| Formula | Symmetry | Case | Method | Near-Fermi-level density of states (DOS, window half-width ≈ 0.4 eV) [states/eV per atom] |
|---|---|---|---|---|
| TiCu2Al | Fm-3m | Ta substituting for Cu, 1 in 16 | PBEsol | 0.504 |
| tetragonal intermetallic CaYPd6 | P4/mmm, #123 | neutral Pd vacancy defect (next to 8 Pd and 4 Y), 32-atom simulation cell | r2SCAN | 0.596 |